Simulation summary

RPBE//rev-vdW-DF2 run on reaction MoH2Cp2* → MoH2(Cp)* + (Cp)* on Mo(110) precovered with 11.4 H per nm², in-plane cell area 1.75 nm² (remark: the clean surface was searched harder than the layer; the clean surface's value is doubtful; the top lies below the separated reactants or products) finished: transition-state energy relative to that on the clean surface, both referenced to the gas phase = 1.11 eV